Crystal	Space group	System	Theory	Remark	Result
silicon	-	pair made of the vanadium interstitial and gold at a substitutional site, +1 charge state, S = 1/2, near-C2v symmetry	HSE	the ground state is unsure; may be spin-contaminated	total net spin on gold atoms -0.28 electrons; total net spin on silicon atoms -0.96 electrons; total net spin on vanadium atoms 2.25 electrons
reaction Ru(C6H6)(chd)* → Ru(chd)* + C6H6* on Ru(0001) precovered with 7.5 CO per nm²	-	1.59 nm² cell, chd: 1,3-cyclohexadiene	harmonic transition-state theory on r2SCAN+rVV10//rev-vdW-DF2	the same calculation in rev-vdW-DF2 missed its lab check on clean surfaces' barriers; the path may rise further; only an estimate, as no saddle converged; may be too fast, as any rise to the separated fragments isn't counted	log10 of the forward rate constant in s⁻¹ at 200 °C 3.0; log10 of the forward rate constant in s⁻¹ at 300 °C 4.6; log10 of the forward rate constant in s⁻¹ at 400 °C 5.7
the reaction AlCl3* → AlCl2* + Cl* on Al-terminated γ-TiAl(110) precovered with 17.5 Al per nm²	-	1.37 nm² cell	rev-vdW-DF2	-	d$_{TS}$(Al-Cl), breaking bond 3.02 angstrom; absolute value of the transition-state imaginary frequency, frozen slab 32 cm⁻¹; net atomic Bader charges summed over the adsorbate in the transition state -1.22 e; ΔE$_{ZPE}$‡ for the forward reaction -0.02 eV
hexagonal lanthana	P$\bar{3}$m1, No. 164	pair made of the hydrogen interstitial and silicon substituting for lanthanum (H$_\text{i}$–Si$_\text{La}$), charge -2, C1 symmetry, local vibrational mode: the highest of 5	r²SCAN	the structure may be metastable in r2SCAN	harmonic vibrational wavenumber 1096 cm⁻¹; ω$_{harm}$ (defect H → D) 788 cm⁻¹
polar orthorhombic (Pca21) ZrO2 with La on 6.25% of the cation sites and compensating vacancies on 1.56% of the O sites	-	clamped to the polar phase's (111) plane at -1% biaxial strain, in its own lowest orientation, one quasi-random Zr30La2O63 cell	DFT-LDA	not checked against measurements	shortest pseudocubic lattice parameter 5.024 angstrom; second-longest pseudocubic lattice parameter 5.069 angstrom; longest cell edge in the pseudocubic setting 5.213 angstrom
H interstitial near the interface of SiO$_{2}$ on the (0001) and (000-1) faces of 4H-SiC, model 3	-	2.3 Å into the 4H-SiC from interface 2, the C face, (000-1), of 4H-SiC against SiO2, bonded to 1 C at charge +1, bonded to 3 Si at charge -1	HISS	one site in one model; a metastable level in HSE06; its depth differs with its charge; the same calculation in HSE06 missed its lab check	position of the 0/-1 charge transition level relative to the valence-band maximum of 4H-SiC 1.90 eV
HfZrO4	Pc	vacancy of O next to a vacancy of O, on the O site with 2 Hf + 1 Zr neighbours at a mean 2.11 Å and the O site with 2 Hf + 2 Zr neighbours at a mean 2.19 Å, net spin 0 μB at charge -2 and 1 μB at charge -3	HISS	one charge is never the lowest (negative U); the host also self-traps holes; such values missed their lab check	emission FWHM at 0 K for hole capture in charge state -3 0.49 eV
4H-SiC(0001) surface with each topmost Si atom terminated by one H atom	-	etch step (*C)3Si• + CF4(g) → (*C)3SiF + CF3(g) (the dangling bond taking F from CF4), lateral cell size: 0.98 nm²	r2SCAN+rVV10	this method missed its lab check on barriers; on the hexagonally stacked one of this polytype's two terraces; semilocal DFT tends to lower or remove radicals' barriers	activation energy E$_{a}$ with respect to the adsorbed reactant state 1.09 eV; ΔE‡ measured from the separated reactants 0.95 eV; backward barrier from the surface-bound products 2.25 eV
inward diffusion of O at the Si-terminated hexagonal MoSi$_{2}$(10$\bar{1}$1) surface	-	adsorbed oxygen at 5.6 atoms per nm² (4 per cell), only the most loosely bound atom below the surface, moving from its most favorable site at most 2.15 Å deep to the most favorable one between 2.15 and 4.3 Å deep	rev-vdW-DF2	not checked against measurements; not the effective barrier, as the route passes a lower minimum that would trap the atom	energy of the saddle point relative to the starting site, without zero-point energy 1.56 eV
bis(cyclopentadienyl)ruthenium(II) adsorbed on a bare GaSb(110) slab	-	not dissociated, surface concentration 0.63E14 cm-2	rev-vdW-DF2//r2SCAN+rVV10	the same calculation in r2SCAN+rVV10 missed its lab check	adsorbate binding energy E$_{b}$ (more negative = stronger binding) -0.54 eV
thermal atomic layer deposition of Ti₅Si₃ from TiI₄ followed by SiH₃Cl on the mixed Si/Ti-terminated Ti₅Si₃(0001) surface	-	doses: 10 Pa for 2 s then 100 Pa for 10 s, with 5 s purges	a mean-field microkinetic model on rev-vdW-DF2 (worse than guessing on published processes)	this model missed its lab check; some by-products' volatility is assumed; no growth of Ti5Si3; that may be false, as this functional puts deposition too far uphill	net GPC (Si, 100 °C) 0.00 atoms/nm²; net GPC (Ti, 100 °C) 0.00 atoms/nm²
α-aluminum oxide	R$\bar{3}$c, No. 167	pair made of yttrium substituting for aluminum and chlorine substituting for oxygen (Y$_\text{Al}$–Cl$_\text{O}$), charge +2, spin 1/2, about C1 symmetry, nucleus: Al with 6 O at 1.84 to 1.98 Å, 1.87 Å from the atom with the most spin	PBEsol on HSE06 geometries	-	²⁷Al quadrupolar coupling constant -2.29 MHz; Voronoi spin population of the atom -0.004 electrons
amorphous phase of In-Ga-Zn-O with 10:1:1 cation stoichiometry	-	O atom (neighbours Zn at 1.99 Å (which has 4 O), In at 2.10 Å (6 O), In at 2.11 Å (6 O), In at 2.21 Å (4 O); 2.76 Å from the defect) at an O vacancy holding one H (charge -1; as H on metal; the missing O was bonded to 4 In; nearest metals In at 2.0 Å, In at 2.0 Å, In at 2.5 Å, In at 2.5 Å and Zn at 3.4 Å)	LAK ΔSCF on r2SCAN geometries	not checked against measurements; a learned potential made the glass; it may ionize in a larger cell; metals trap two of the electrons, and in HSE06 such forms are almost never as stable as charge +1; without the cell's charged background, about 0.2 eV higher per unit of positive charge	O 1s binding energy relative to the average for oxygen in the defect-free film -0.10 eV
gas-phase oxygen transfer Cu(hfac) + N2O → CuO(hfac) + N2	-	hfac: hexafluoroacetylacetonate	PW6B95-D3(BJ) on a saddle from the learned potential OrbMol-v2	not checked against measurements; DFT didn't confirm this saddle; a far lower saddle may exist	electronic energy of the step 1 of 2 transition state on the triplet surface relative to separated reactants 152.0 kJ/mol
amorphous In-Zn-O with In:Zn = 1:1	-	In atom (bonded to 5 O; to 6 O without the defect; 2.27 Å from the defect) at an O vacancy holding one H (charge +1; as H on metal; the missing O was bonded to 3 In and 1 Zn; nearest metals Zn at 1.8 Å, In at 2.2 Å, In at 2.3 Å, In at 2.8 Å and In at 2.9 Å)	r²SCAN	not checked against measurements; a learned potential made the glass; without the cell's charged background, about 0.2 eV higher per unit of positive charge; with the core hole its sign may differ	ΔE$_{B}$(In 1s, initial state) with respect to the pristine-film In average 0.38 eV; initial-state contribution to the In 1s binding energy shift, referenced to the same atom with no defect present 0.40 eV
baddeleyite (zirconium dioxide)	-	pair made of chlorine substituting for oxygen and aluminum substituting for zirconium (Cl$_\text{O}$–Al$_\text{Zr}$), ground-state configuration in each charge state	HSE	the supercell may bias an open shell's anisotropy; unreliable, as a carrier is only weakly bound; not checked against measurements	(0/-1) charge transition level above the VBM at -1.5% hydrostatic volume change 5.142 eV; (0/-1) charge transition level above the VBM at +1.5% hydrostatic volume change 5.090 eV; ε(0/-1) − E$_{VBM}$ at -2% biaxial (001) strain 5.273 eV; ε(0/-1) − E$_{VBM}$ at +2% biaxial (001) strain 5.013 eV; (0/-1) charge transition level above the VBM at -1% strain under uniaxial stress along [100] 5.151 eV; (0/-1) charge transition level above the VBM at +1% strain under uniaxial stress along [100] 5.066 eV